Simulation summary

Formula, Space group, Theory, Refractive index n_a at 589 nm, Real part of the refractive index for E ∥ b at 589 nm, RI at 589 nm (along c)
RhSbSe₃, Pnma, r²SCAN shifted to the HSE06 gap, 4.67, 5.83, 4.64